DFT results

Q: What does r²SCAN give for a (110)-oriented surface of Sc5As4S [I4/m] (12.0-Å-thick slab)?
A: The density of states within about 0.2 eV of the Fermi energy is 0.217 states/eV per atom.

Task: estimate the SOGGA result for neutral V_Au in SrAu3Ag2 [P6/mmm] (simulation box of 36 atoms).
Answer: density of states within about 0.4 eV of the Fermi energy 0.360 states/eV per atom

Task: estimate the TASK result for HfTi2GeO8 [Cmmm].
Answer: calculated VBM–CBM gap 2.71 eV

Task: estimate the r²SCAN result for a (010)-oriented surface of ordered Ga0.5Al0.5N [Cm] (6.3-Å-thick slab).
Answer: mean nearest-neighbor separation 1.838 Å, separation of the film's two opposite outermost atomic planes 4.797 Å and minimum atomic pair distance r_min 1.781 Å